crystal	theory	remark	Allen-Feldman thermal conductivity at 100 K [W/(m·K)]	Allen-Feldman thermal conductivity at 150 K [W/(m·K)]	Allen-Feldman thermal conductivity at 200 K [W/(m·K)]	Allen-Feldman thermal conductivity at 250 K [W/(m·K)]	Allen-Feldman thermal conductivity at 400 K [W/(m·K)]	Allen-Feldman thermal conductivity at 500 K [W/(m·K)]
glassy gallium-germanium-selenium (12 at.% Ga, 25 at.% Ge and 63 at.% Se)	r²SCAN+rVV10	a learned potential made the glass; this method failed its lab check; its conductivities tend to be low	0.159	0.173	0.179	0.182	0.186	0.187